{"compound": "BaTaNb2O6", "space_group": "Amm2, #38", "system": "neutral O vacancy (V_O) (next to 2 Nb and 2 Ta), 30 atoms/cell", "method": "r²SCAN", "D(E) averaged from about 0.4 eV below to about 0.4 eV above E_F [states/eV per atom]": 0.304}
{"compound": "Au2CuSn3", "space_group": "P-3m1", "method": "RPBE", "D(E) averaged from about 0.4 eV below to about 0.4 eV above E_F [states/eV per atom]": 0.362}
{"compound": "Ag5NiSn2", "space_group": "Pmm2", "method": "r²SCAN", "D(E) averaged from about 0.4 eV below to about 0.4 eV above E_F [states/eV per atom]": 0.336}
{"compound": "ZrPtSi2", "space_group": "Pmn21, #31", "system": "Pt-site Ir (Ir_Pt), 1 out of 8", "method": "GGA-PBEsol", "D(E) averaged from about 0.4 eV below to about 0.4 eV above E_F [states/eV per atom]": 0.342}